BaSr2O3 [Immm], at 300 K by r2SCAN meta-GGA → κ_lat (a axis) 4.1 W/(m·K), lattice thermal conductivity along the b axis 3.6 W/(m·K), lattice thermal conductivity along the c axis 3.3 W/(m·K)
Al3 O6 Y1 [C2/c, no. 15], at 300 K by r2SCAN meta-GGA → phononic part of the thermal conductivity 8.3 W/(m·K), κ_lat without phonon-isotope scattering 8.3 W/(m·K), lattice thermal conductivity including grain-boundary scattering (100 nm grains) 5.7 W/(m·K), lattice thermal diffusivity (D_lat) 3.1 mm²/s, CV/V 2.64 MJ/(m³ K), specific-heat-weighted anharmonic phonon linewidth in percent of frequency 1.5